DFT results

[LDA] Ce-doped t-Hf0.5Zr0.5O2 (P42/nmc, 6.25% Ce on cation sites), clamped to the polar phase's (001) plane at 0% biaxial strain, in its own lowest orientation, one quasi-random Hf15Zr15Ce2O64 cell (remark: not checked against measurements): average high-frequency dielectric constant ε_∞ = 5.54
[LAK on r²SCAN geometries] am-InGaZnO4, O atom (bonded to 1 In, 2 Ga and 1 Zn; 3.47 Å from the defect) at interstitial H (charge -1; as a hydroxyl; nearest metals Ga at 2.5 Å, Ga at 2.5 Å, Zn at 2.6 Å, Zn at 3.0 Å and In at 3.3 Å) (remark: such values missed their lab check; a learned potential made the glass; it may ionize in a larger cell; metals trap two of the electrons, and in HSE06 such forms are almost never as stable as charge +1; includes a lasting rearrangement of the glass): oxygen-17 quadrupolar coupling C_Q = 2.73 MHz
[TASK] an O vacancy near the interface of Si2N2O on Si(001), 1.8 Å into the amorphous Si2N2O from interface 2, at a site bonded to 2 Si (remark: one site in one model; shallow levels aren't counted; a lower state of another sort isn't counted): stable charge state q for E_F = E_V (Si) = 1 e, equilibrium defect charge for the Fermi level at E_C of Si = 0.00 e
[transition-state theory on ωB97M-V//PBE0-D3(BJ)] gas-phase reaction SiH3(NHiPr) → SiH2 + iPrNH2 (remark: not checked against measurements): log10 of the high-pressure-limit unimolecular rate constant k∞ in s⁻¹ at 200 °C = -18.9, log10 of the high-pressure-limit unimolecular rate constant k∞ in s⁻¹ at 300 °C = -13.3, log10 of the high-pressure-limit unimolecular rate constant k∞ in s⁻¹ at 400 °C = -9.3
[HSE06] baddeleyite-type HfO2, titanium-fluorine pair (Ti_Hf–F_i), in its lowest form at each charge (remark: the supercell may bias an open shell's anisotropy; not checked against measurements): formation energy relative to the unstrained crystal at -1.5% hydrostatic volume strain, charge -2, Fermi energy at the valence band edge = 46 meV, formation energy relative to the unstrained crystal at +1.5% hydrostatic volume strain, charge -2, Fermi energy at the valence band edge = -6 meV, strain-induced shift in formation energy under -2% in-plane biaxial strain on (001), q = -2, E_F = E_VBM = 72 meV, change in defect formation energy at -1% strain under uniaxial stress along [100], charge state -2, Fermi level at the VBM = 30 meV, change in defect formation energy at +1% strain under uniaxial stress along [100], charge state -2, Fermi level at the VBM = -30 meV
[r²SCAN + a Boltzmann size-effect model] L10 NiZn, (111) top surface, current along [1-10], single crystal with fully diffuse surfaces (remark: not checked against measurements; its bulk resistivity comes from a calculation that missed its lab check): resistivity at 295 K for a film thickness of 5 nm = 16.5 μΩ·cm, resistivity at 295 K for a film thickness of 10 nm = 10.9 μΩ·cm, resistivity at 295 K for a film thickness of 20 nm = 7.89 μΩ·cm
[transition-state theory on optB88-vdW//r²SCAN+rVV10] amorphous Al2O3 with 7.2 OH/nm², Mo(CO)6 adsorbed on a full inhibitor layer of HCOOH (bound by HCOOH + OH* → CHO2* + H2O; 4.5 per nm²), less one molecule per cell,, 1.11 nm² cell, gas at 10 Pa (remark: not checked against measurements; one patch of a glass that a learned potential made; the slab has a lower form; with estimated vibrations): log10 of the equilibrium fractional coverage by the intact molecule at 250 °C, ignoring reactions = -5.6
[PBEsol on r²SCAN+rVV10 geometries] superlattice built from repeated rutile TiO2/ZrO2 (101) bilayers, 2 and 1 cation planes in turn, stress-free, space group P21/c, the ideal rutile cell's axes (remark: not checked against measurements; the rutile cell can't hold a distortion that may lower it): mean Ti Born charge Z* parallel to a = 5.88 e, average Born effective charge of Ti along the b axis = 6.23 e, average c-axis Born charge of titanium = 6.77 e, mean Zr Born charge Z* parallel to a = 5.59 e, average Born effective charge of Zr along the b axis = 5.63 e, average c-axis Born charge of zirconium = 7.52 e
[PBEsol + Boltzmann transport with a constant mean free path] LiPdGa2 [Fm-3m], r2SCAN structure (remark: the same calculation in r2SCAN missed its lab check): 295 K ordinary Hall coeff. (low field, − for electrons, + for holes) = 0.803 ×10⁻¹⁰ m³/C
[r²SCAN+rVV10] methylated amorphous SiO2 with 2.8 Si-CH3/nm² and 1.4 OH/nm² (model of SiOCH), reaction OH* + benzotriazole → C6H4N3* + H2O, 1.45 nm² cell (remark: one patch of a glass that a learned potential made; the slab may have a lower form): d_Si-N (new bond, product state) = 1.77 angstrom
[TASK] an N dangling bond (backed by three Ga) near the interface of Al2O3 on Al0.25Ga0.75N(0001), 1.2 Å into the Al0.25Ga0.75N from interface 2, the N face, (000-1), of Al0.25Ga0.75N against Al2O3 (remark: one site in one model; the same calculation in HSE06 failed its lab check on Si and SiC): (0/-1) charge transition level above the VBM of Al0.25Ga0.75N = 0.96 eV
[HSE06 on r²SCAN geometries] amorphous multicomponent oxide with In, Ga and Zn cations in a mole ratio of 10:1:1, O atom (bonded to 3 In and 1 Ga; 2.75 Å from the defect) at an O vacancy holding one H (charge +1; as H on metal; the missing O was bonded to 2 In, 1 Ga and 1 Zn; nearest metals In at 2.1 Å, Zn at 2.2 Å, In at 2.2 Å, Ga at 2.4 Å and In at 3.6 Å) (remark: such values missed their lab check; a learned potential made the glass): oxygen-17 quadrupolar coupling C_Q = 2.85 MHz
[B2GP-PLYP-D3(BJ)//ωB97X-D3(BJ)] gaseous NbCl4(NHMe), name: tetrachloro(methylamido)niobium (remark: not checked against measurements; the ion is at best metastable): adiabatic IE = 8.79 eV
[PBEsol] B2 NiAl [Pm-3m], In on Ni's site (remark: not checked against measurements): formation energy relative to the unstrained crystal at -1.5% hydrostatic volume strain = 222 meV, formation energy relative to the unstrained crystal at +1.5% hydrostatic volume strain = -215 meV, ΔE_f at -2% biaxial strain in the (001) plane = 200 meV, ΔE_f at +2% biaxial strain in the (001) plane = -208 meV, formation energy relative to the unstrained crystal at -1% strain under [100] uniaxial stress = 29 meV, formation energy relative to the unstrained crystal at +1% strain under [100] uniaxial stress = -32 meV
[ωB97M-V//r²SCAN+rVV10 with a CCSD(T) cluster correction] hydrogen-terminated Si(110) surface, reaction Si2H6(g) + H* → Si2H5* + H2(g) (exchange with a surface group; the molecule's Si atom gives one of its own H atoms to the leaving group, and takes the surface's) at a surface Si atom, 1.25 nm² cell (remark: not checked against measurements): E_ads before reaction (negative = bound) = -0.28 eV, reaction energy ΔE, separated reactants → separated products = -0.25 eV, E(adsorbed products) − E(separated reactants), before desorption = -0.31 eV, desorption energy of the volatile product = 0.06 eV
[LAK on r²SCAN geometries] amorphous In-Zn oxide (In:Zn = 1:3), Zn atom (bonded to 4 O; 2.84 Å from the defect) at an O vacancy holding two H (charge +2; as one H on metal and a hydroxyl; the missing O was bonded to 3 In and 1 Zn; nearest metals Zn at 2.1 Å, In at 2.1 Å, In at 2.2 Å, In at 2.7 Å and Zn at 2.8 Å) (remark: such values missed their lab check; a learned potential made the glass; the sign means little, as η is near 1): nuclear quadrupole coupling constant C_Q of ⁶⁷Zn = 16.7 MHz
[optB86b-vdW on r²SCAN geometries] Mo [Im-3m], Ni migration by the vacancy mechanism, on Mo's site, paired with a vacancy of Mo (remark: not checked against measurements): activation energy for migration in three dimensions = 1.04 eV, highest transition-state energy among the impurity hops, referenced to the ground-state impurity–vacancy complex = 0.59 eV, binding energy of the solute–vacancy pair (positive values mean binding) = 0.24 eV
[r²SCAN+rVV10//rev-vdW-DF2] the reaction C2* → 2 C* on Al-terminated θ-CuAl2(001) (remark: the same calculation in rev-vdW-DF2 missed its lab check; the saddle has no imaginary mode on a rigid slab): activation energy (E_a) relative to the adsorbed reactant state = 2.04 eV
[r²SCAN with semicore states] amorphous In2O3, In atom (bonded to 6 O at 2.09 to 2.60 Å), defect-free, quenched sample 4 (remark: such values missed their lab check, which had only other elements; a learned potential made the glass): ¹¹⁵In NQCC (C_Q) = 171 MHz
[ωB97M-V/SMD//B3LYP-D4] HF-mediated hydrolytic cleavage of the Si–Si bond of the silicon model cluster Si(SiH3)(OH)2-SiH3 in water, 3 further explicit waters, etchant at 1 mol/L, direct path with no adduct (remark: this method missed its lab check): Gibbs free energy barrier at 25 °C (largest rise from the reactants or any preceding minimum) = 99.2 kJ mol⁻¹, log₁₀(k_TST/s⁻¹) per bond (25 °C, [etchant] = 1 M) = -4.6, log_10 of the second-order transition-state theory rate constant per bond in M⁻¹ s⁻¹ (25 °C, dilute limit) = -4.6
[r2SCAN] V2N [P-31m], interstitial tungsten (W_i) diffusion (remark: not checked against measurements; a lower path may be missing): E_m in the (001) plane = 1.99 eV, highest saddle-point energy along the W diffusion path relative to bulk W = 8.46 eV, direct interstitial hopping barrier (no intermediate substitutional configuration) = 2.40 eV
[rev-vdW-DF2//r²SCAN+rVV10] SiMe3(NMe2) adsorbed on β-Si3N4(0001) with 6.0 OH and 6.0 NH per nm², coverage 0.67 per nm², intact (remark: not checked against measurements; the surface is metastable, as it has a lower form): energy of adsorption, negative when adsorption is favorable = -0.92 eV
[ωB97M-V//ωB97X-D3(BJ)] gas-phase dissociative ionization e⁻ + IrMeCl3 → IrMeCl2 + Cl⁺ + 2 e⁻ (remark: not checked against measurements): 0 K thermochemical limit for the reaction = 15.32 eV
[r²SCAN+rVV10 with HSE06 band edges] 2H-MoTe2 [P63/mmc], Si on Te's site: most positive stable charge state = 0.00 e